Computed values

Cs3ZnBr5 (I4/mcm) by HSE06 => theoretical Eg^dir 5.003 eV
HfPtS₄ (P2/m) by rev-vdW-DF2 => average Hf-site bond length (6 nearest neighbors) 2.541 Å
α-Ti₃AlC₂, -0.5% (0001) biaxial strain by PBEsol => DOS within ~0.4 eV of EF 0.323 states/eV per atom, total energy per atom referenced to zero strain 0.845 meV per atom, average in-plane normal stress (+ tensile, − compressive) -2.124 GPa
BaHfZn₂ (P4/mmm), uniaxial [110] strain of +1% by SevenNet-l3i5 (machine-learned potential) (remark: doubtful: it relaxed to a cell whose proportions differ from the given one's by over 8%) => wavenumber of the lowest-lying optical phonon at the Brillouin zone centre (negative if imaginary) 60.90 cm⁻¹
rock-salt SnSb (Fm3̄m), uniaxial [001] strain of -0.5% by MACE-MPA-0 (machine-learned potential) => wavenumber of the lowest-lying optical phonon at the Brillouin zone centre (negative if imaginary) 52.87 cm⁻¹
ordered Sn₀.₅Si₀.₅O₂ (I4̄), -0.5% (110) biaxial strain by PBE+D3(BJ) (remark: doubtful) => hole eff. mass (directional harmonic avg.) 4.415 m_0
Pb₃SnS₂Se₂ (Pmmm) by revPBE (remark: without LO-TO splitting) => top zone-centre optical mode 185 cm⁻¹
LaAlO₃ (P3m1) by HSE03 => theoretical band gap Eg 3.37 eV; vs observed: LaAlO3 (perovskite): band gap = 5.6 eV (d-state bandgap)